LDA run on bilayer of α-In2Se3 (fourfold side up) on α-In2Se3 (fourfold side down) midway between AbBcA BaCcB and AbBcA CbAaC stacking, +2% in-plane biaxial strain, sites labeled bottom to top, uppercase for anions and lowercase for cations (remark: not checked against measurements) finished: total energy relative to the AbBcA BaCcB stacking = 29.27 meV per unit cell, distance from the top atomic plane of the lower layer to the bottom atomic plane of the upper layer = 2.893 angstrom